Simulation summary

Bi2O3 (space group P-3m1), element: O
functional: r2SCAN meta-GGA
mean screening shift of O 1s: 0.40 eV